First-principles data

Within HSE06, the Pd2AuSn4(0001) surface (R-3m) (9.2 Å film) is found to have a density of states within about 0.2 eV of the Fermi level of 0.520 states/eV per atom.